First-principles data

At the DFT-PBEsol level, cubic SrF2 [Fm-3m] (+0.8% biaxial strain in the (110) plane) shows an E_strain of 0.505 meV per atom and a mean biaxial stress (tension positive) of 0.974 GPa.